DFT results

PbSO4F2 (P21/c) / r2SCAN+rVV10 / net spin moment 0.00 μ_B/atom
V9W3Au6C8 (P31m) / r²SCAN / net spin moment 0.00 μ_B/atom
monoclinic fergusonite-type NbHoO4 / r²SCAN (remark: 4f moments left out) / net spin moment 0.00 μ_B/atom
Co13Mn8Sb8 (F-43m) / r²SCAN / net spin moment 1.44 μ_B/atom
SnBaN2 (R-3m) / r2SCAN+rVV10 / net spin moment 0.00 μ_B/atom
Ge2TeSe (C2/m) / r2SCAN+rVV10 / net spin moment 0.00 μ_B/atom
Hg5Te4Se (R3m) / r2SCAN+rVV10 / net spin moment 0.00 μ_B/atom
α-FeP4 / r²SCAN / net spin moment 0.00 μ_B/atom
LuBi2O4Cl (P4/mmm) / r2SCAN+U / net spin moment 0.00 μ_B/atom
Y5ON4 (I4/m) / r²SCAN / net spin moment 0.00 μ_B/atom
Li5SbTe (I41md) / r2SCAN+rVV10 / net spin moment 0.00 μ_B/atom
MoSn30KSe32 (P1) / r2SCAN+rVV10 (remark: the magnetic order is undecided) / net spin moment 0.05 μ_B/atom
NbTaCs8As2S6 (R3) / HSE06+D3 / net spin moment 0.00 μ_B/atom
Ag3HgAsO4Te (P213) / r²SCAN / net spin moment 0.00 μ_B/atom
AgLaTeS (R-3m) / r2SCAN+rVV10 / net spin moment 0.00 μ_B/atom
K3PtO4 (P4/mmm) / r²SCAN / net spin moment 0.00 μ_B/atom